First-principles data

r2SCAN gives a (0 0 1)-oriented surface of tetragonal LaPdSiN (No. 129) (N-terminated, with La beneath) a surface energy per unit area of 1.24 J/m2.

r2SCAN gives a (1 2 0)-oriented surface of orthorhombic MgSiO3 perovskite (O-terminated, with O and MgO beneath) a surface energy per unit area of 1.17 J/m2.

r2SCAN+rVV10 predicts that a (1 0 2)-oriented surface of orthorhombic Ba3BPS7 (No. 62) (terminated by 2 S, with Ba2S2 beneath) has a surface energy per unit area of 0.44 J/m2.

r2SCAN predicts that the (221) surface of BiMg2VO6 (Cmcm) (ending in half a plane of O over half a plane of O and O) has a surface energy per unit area of 0.80 J/m2.